Calculated properties

Compound & Space group & Case & Method & Remark & Result \\
\hline
magnesium hafnium molybdenum oxide (MgHfMoO$_6$) & No. 102 & O-site vacancy, site 4c at 0.21 0.21 0.17 & HSE06 & further charges may be stable & (2+/+) charge transition level above the VBM 2.47 eV; (2+/+) charge transition level below the CBM 0.61 eV \\
Zn3(AsO4)2 & P21/c & Li on Zn's site, site 4e at 0.02 0.14 0.61, in the growth that favours it most & r2SCAN with HSE06 band edges & further charges may be stable & defect formation energy E^f for a mid-gap Fermi level 0.94 eV \\
Mg$_2$InSbN$_4$ & No. 31 & (0 1 0) surface plane, terminated by Mg$_2$N$_2$ over InSbN, from the bulk band edges & HSE06 & - & VBM depth below vacuum 5.74 eV \\
triclinic potassium gadolinium molybdate & - & (0 1 -1) surface plane, terminated by O over O and 2 O, from the bulk band edges & r2SCAN & - & conduction band minimum below the vacuum level 4.09 eV \\
lanthanum chromium sulfide (LaCrS$_3$) & No. 62 & (0 0 1) surface plane, terminated by S over La, from the bulk band edges & r2SCAN & - & conduction band minimum below the vacuum level 4.06 eV \\
Sc2Se3 & C2/m & Br on Se's site, site 4i at 0.26 0 0.75 & HSE06 & - & (+/0) charge transition level above the VBM 1.39 eV; donor ionization energy (+/0) 0.01 eV \\
mercury cadmium telluride (HgCdTe$_2$) & No. 31 & Hg-site Li & HSE06 & - & acceptor ionization energy (0/−) 0.04 eV; (0/−) charge transition level below the CBM 0.68 eV \\
bismuth tantalum oxide (Bi$_3$TaO$_7$) & No. 20 & (1 1 0) surface plane, terminated by half a plane of O over Bi, Bi, half a plane of O and O, from the bulk band edges & HSE06 & - & VBM depth below vacuum 5.57 eV \\
chalcostibite copper antimony disulfide & - & (0 0 1) surface plane, terminated by Sb over S & r2SCAN+rVV10 & - & outward displacement of the outermost Sb atoms relative to the slab centre -0.09 Å \\
Ag$_2$Te$_4$O$_{11}$ & No. 2 & (0 0 1) surface plane, terminated by Ag over half a plane of Te and O & r2SCAN & - & specific surface energy 0.66 J m-2 \\
2H-MoS2 & P63/mmc & I on S's site & HSE06 & - & zero-phonon transition energy for hole capture by the q = 0 defect 0.99 eV; reorganization energy for hole capture by the q = 0 defect 0.10 eV; mean energy of the phonons coupled to hole capture by a centre of charge 0 32 meV; Huang–Rhys factor (lower bound) for hole capture in the 0 charge state 3.3; classical hole capture barrier (q = 0) 1.89 eV; E$_{em}$ (radiative h⁺ capture, initial charge 0) 0.89 eV \\
M-type GdTaO4 & C2/c & neutral Ta vacancy, Ta-rich & r2SCAN & - & formation energy E$_f$ 14.40 eV \\
sodium phosphide (NaP$_{15}$) & No. 2 & P-site Se, site 2i at 0.11 0.91 0.35 & r2SCAN+rVV10 with HSE06 band edges & - & (+/0) charge transition level above the VBM 1.48 eV; donor ionization energy (+/0) 0.56 eV; acceptor ionization energy (0/−) 1.79 eV; (0/−) charge transition level below the CBM 0.25 eV \\
Zn2Si2AsP3 & C2 & (100) surface, ending in half a plane of AsP over ZnSi, from the bulk band edges & HSE06 & - & conduction band minimum below the vacuum level 4.11 eV \\
LaEr3S6 & P21/m & (100) surface, ending in S over Er, S and S, from the bulk band edges & r2SCAN & 4f levels left out & conduction band minimum below the vacuum level 4.04 eV \\
potassium hexachlorocadmate (K$_4$CdCl$_6$) & No. 167 & (10-11) surface plane, terminated by Cl over 2 K, from the bulk band edges & r2SCAN+rVV10 & - & VBM depth below vacuum 6.27 eV \\